DFT results

- wurtzite GaN with Y on 16.7% of the cation sites, (0001) film at 0% biaxial strain, one quasi-random Ga40Y8N48 cell, single domain: LDA (remark: not checked against measurements) e33 1.43 C/m2, e31 -0.62 C/m2, e15 -0.37 C/m2, e31,f piezoelectric coefficient of a substrate-clamped film -1.21 C/m2